First-principles data

Mo2SSe3 in P3m1; hybrid DFT (HSE06); calculated band gap Eg 1.00 eV